Calculated properties

hybrid DFT (HSE06) run on monoclinic HfO2 [P21/c], Mg on Hf's site next to W on Hf's site, charge +1, spin 1/2, about C1 symmetry, nucleus: Hf with 7 O at 2.03 to 2.21 Å, 2.17 Å from the atom with the most spin (remark: this charge is never the stable one; the isotropic part lacks core polarization) finished: ¹⁷⁷Hf A-tensor eigenvalue of smallest magnitude = -17.5 MHz, ¹⁷⁷Hf HFC principal value Aii (second largest in magnitude) = -18.2 MHz, ¹⁷⁷Hf HFC principal value Aii (greatest in magnitude) = -20.5 MHz